Computed values

When a-Se₅₀As₃₀Ge₂₀ is calculated with r²SCAN+rVV10 (remark: a learned potential made the glass), the volumetric mass density is 4.369 g/cm3, the Young modulus is 18.9 GPa, the mean coordination is 2.69, the mean bond length ⟨d⟩ is 2.421 Å and the energy of formation ΔE_f is -0.0875 eV per atom. When a-SiO₂–B₂O₃–K₂O (68.4 mol% SiO₂, 18.4 mol% B₂O₃, 13.2 mol% K₂O) is calculated with r²SCAN+rVV10 (remark: a learned potential made the glass), the volumetric mass density is 2.179 g/cm3, the Young modulus is 40.4 GPa, the mean cation coordination number is 4.30, the mean bond length ⟨d⟩ is 1.962 Å and the energy of formation ΔE_f is -2.77 eV per atom. When a-Ga₁₆Ge₃₂Se₅₂ (at.%) is calculated with r²SCAN+rVV10 (remark: a learned potential made the glass), the volumetric mass density is 4.787 g/cm3, the Young modulus is 34.0 GPa, the mean coordination is 3.12, the mean bond length ⟨d⟩ is 2.489 Å and the energy of formation ΔE_f is -0.292 eV per atom. When a-La₂O₃–TiO₂–SrO (44.9 mol% La₂O₃, 37.7 mol% TiO₂, 17.4 mol% SrO) is calculated with r²SCAN+rVV10 (remark: a learned potential made the glass), the volumetric mass density is 5.516 g/cm3, the Young modulus is 79.5 GPa, the mean cation coordination number is 6.31, the mean bond length ⟨d⟩ is 2.373 Å and the energy of formation ΔE_f is -3.58 eV per atom. We ran r²SCAN+rVV10 on a-ZnO–GeO₂–WO₃ (52 mol% ZnO, 30 mol% GeO₂, 18 mol% WO₃) (remark: a learned potential made the glass) and found that its volumetric mass density is 5.508 g/cm3, its Young modulus is 68.1 GPa, its mean cation coordination number is 4.55, its mean bond length ⟨d⟩ is 1.902 Å and its energy of formation ΔE_f is -1.83 eV per atom. When a-SiO₂–B₂O₃ (94.7 mol% SiO₂, 5.3 mol% B₂O₃) is calculated with r²SCAN+rVV10 (remark: a learned potential made the glass), the volumetric mass density is 2.159 g/cm3, the Young modulus is 58.9 GPa, the mean cation coordination number is 3.91, the mean bond length ⟨d⟩ is 1.602 Å and the energy of formation ΔE_f is -2.92 eV per atom. When a-SiO₂–P₂O₅ (93 mol% SiO₂, 7 mol% P₂O₅) is calculated with r²SCAN+rVV10 (remark: a learned potential made the glass), the volumetric mass density is 2.222 g/cm3, the Young modulus is 61.3 GPa, the mean cation coordination number is 4.03, the mean bond length ⟨d⟩ is 1.612 Å and the energy of formation ΔE_f is -2.86 eV per atom. When a-Ta₂O₅–Al₂O₃–La₂O₃ (44 mol% Ta₂O₅, 36 mol% Al₂O₃, 20 mol% La₂O₃) is calculated with a learned potential, the volumetric mass density is 6.132 g/cm3, the number of atoms per unit volume is 73.27 atoms/nm³ and the mean cation coordination number is 5.686. When a-Ge₁₁P₁₅Te₃₉Se₃₅ (at.%) is calculated with r²SCAN+rVV10 (remark: a learned potential made the glass), the volumetric mass density is 4.652 g/cm3, the Young modulus is 16.4 GPa, the mean coordination is 2.44, the mean bond length ⟨d⟩ is 2.499 Å and the energy of formation ΔE_f is 0.00900 eV per atom. When a-Sn₁₂Ge₅₀Te₃₈ (at.%) is calculated with r²SCAN+rVV10 (remark: a learned potential made the glass), the volumetric mass density is 5.624 g/cm3, the Young modulus is 38.6 GPa, the mean coordination is 3.28, the mean bond length ⟨d⟩ is 2.683 Å and the energy of formation ΔE_f is 0.0467 eV per atom. When a-Ge₁₀Sb₂₅Te₁₀Se₅₅ (at.%) is calculated with r²SCAN+rVV10 (remark: a learned potential made the glass), the volumetric mass density is 4.976 g/cm3, the Young modulus is 17.2 GPa, the mean coordination is 2.56, the mean bond length ⟨d⟩ is 2.583 Å and the energy of formation ΔE_f is -0.162 eV per atom. We ran r²SCAN+rVV10 on a-Ge₄₁Te₅₉ (at.%) (remark: a learned potential made the glass) and found that its volumetric mass density is 5.516 g/cm3, its Young modulus is 27.0 GPa, its mean coordination is 2.84, its mean bond length ⟨d⟩ is 2.704 Å and its energy of formation ΔE_f is 0.0546 eV per atom.